DFT results

| Formula | Space group | System | experiment | Theory | Result |
|---|---|---|---|---|---|
| niobium subcarbide (Nb$_2$C) | P$\bar{3}$m1, no. 164 | - | a = 3.128, c = 4.974 Å (Mo2C type, pseudohexagonal), density = 7.86 g/cm³ (Mo2C type, pycnometer) | r2SCAN meta-GGA | unit-cell edge length a 3.133 angstrom; unit-cell edge length c 4.983 angstrom; crystal density 7.754 g/cc; ⟨d$_{NN}$⟩ 2.197 angstrom |
| tungstic oxide (WO$_3$) | Pbcn, no. 60 | +1% [100] uniaxial strain | unstrained WO3 (rhombic, Pbcn): density = 7.16 g/cm³ | HSE06 hybrid DFT | unit-cell edge length a 7.644 angstrom; unit-cell edge length b 7.690 angstrom; unit-cell edge length c 7.477 angstrom; crystal density 7.006 g/cc; ⟨d$_{NN}$⟩ 1.778 angstrom; shortest center-to-vertex distance in the W coordination polyhedron 1.763 angstrom |